Computed values

- K₄Pd₂GeSi₉S₂₄ in P4/n: r2SCAN net spin moment 0.00 μB/atom
- Ni₃CuAlSi₃ in R3: r2SCAN net spin moment 0.00 μB/atom
- Au₂Zr₅N₄ in R3̄m: r2SCAN net spin moment 0.00 μB/atom
- Ba₂Y₂Sc₆In₄O₃ in I4̄m2: r2SCAN (remark: the magnetic order is undecided) net spin moment 0.05 μB/atom